DFT results

DFT (r2SCAN) predicts that CuSnAs2 in I-42d has a wavelength (dip in reflectance) of 590 nm and a reflectance (dip in reflectance) of 29 %.